DFT results

Within PBE, the trigonal MgCdZn2O4(11-20) surface (P3m1) (slab thickness = 5.0 Å) is found to have a specific surface energy of 0.89 J/m².
Within PBE, a neutral arsenic vacancy (next to 4 Ga) in rhombohedral Ga4AlAs2Sb3 (R3m) (supercell size: 30 atoms) (remark: doubtful) is found to have a mean density of states in a window of roughly ±0.4 eV centred on EF of 0.167 states/eV per atom.